Calculated properties

## Be₄HgPo₃Te₂ in P1
r2SCAN meta-GGA results
mean atomic volume: 26.3 Å³ per atom

## SrIn₂I₈ in C2/m
optB86b-vdW results
ΔE_f: -0.79 eV per atom

## EuAg15BeAl7B8O32 in P1
r2SCAN meta-GGA results
theoretical density: 6.16 g/cm^3
decomposition energy (negative if stable): 108 meV per atom
cohesive energy of the solid: 5.27 eV per atom

## Ba₃Sb₂O in Pbam
r²SCAN+rVV10 results
bulk modulus: 35 GPa

## EuPt4Ge12 in Im-3
r2SCAN meta-GGA results
mean atomic volume: 19.1 Å³ per atom

## Ni₃GaSi₅ in Imm2
DFT (PBEsol) results
shear modulus: 69 GPa
elastic modulus: 181 GPa

## K₂PdAs₂ in Cmcm
HSE06 hybrid DFT results
calculated band gap E_g: 1.53 eV

## Ni₂VPb in P4/nmm
r2SCAN meta-GGA results
mean atomic volume: 16.5 Å³ per atom